Computed values

| Formula | Space group | System | Functional | Remark | Net spin on the atom (in its Voronoi cell) [electrons] |
|---|---|---|---|---|---|
| Si | - | vacancy paired with a vacancy (V(Si)–V(Si)), charge -1, spin 1/2, about Cs symmetry, nucleus: Si with 4 Si at 2.36 to 2.37 Å, 3.9 Å from the atom with the most spin, mean of 2 alike | DD-PBE0 on HSE06 geometries | the ground state is unsure; may not be the lowest state of this charge; may be spin-contaminated; not the lowest state that a search found | 0.024 |
| beta-Si3N4 | - | B substituting for Si paired with C substituting for Si (B(Si)–C(Si)), charge 0, spin 1/2, about C1 symmetry, nucleus: Si with 4 N at 1.72 to 1.73 Å, 1.72 Å from the atom with the most spin, the lower in isotropic coupling's size of 2 such | PBEsol on HSE06 geometries | - | 0.011 |
| 4H-SiC | P63mc | O on C's site next to interstitial O, 4H polytype, charge +1, spin 1/2, on the hexagonal site of C, about Cs symmetry, nucleus: Si with 4 C at 1.87 to 1.89 Å, 2.98 Å from the atom with the most spin | r2SCAN on HSE06 geometries | this charge is never the stable one | 0.029 |
| monoclinic HfO2 | P21/c | vacancy of O next to interstitial H, charge -2, spin 1/2, on the O site with 4 Hf at a mean 2.20 Å, about C1 symmetry, nucleus: Hf with 6 O at 2.06 to 2.26 Å, 3.38 Å from the atom with the most spin | r2SCAN on HSE06 geometries | - | 0.124 |